Computed values

1. lithium yttrium actinium sulfide Li3Y2AcS6 in No. 12: r²SCAN nearest-neighbour bond length d(Li–S) 2.56 Å, nearest-neighbour bond length d(Y–S) 2.75 Å, nearest-neighbour bond length d(Ac–S) 2.95 Å
2. AgCu2SbSe4 in I-42m: r²SCAN mean atoms-in-molecules (AIM) charge on Ag 0.32 e, mean atoms-in-molecules (AIM) charge on Cu 0.44 e, mean atoms-in-molecules (AIM) charge on Sb 1.07 e, mean atoms-in-molecules (AIM) charge on Se -0.57 e